Compound & Space group & Theory & Theoretical VBM–CBM gap [eV] \\
\hline
MgBeTe2 & P2/m & r²SCAN+rVV10 & 1.02 \\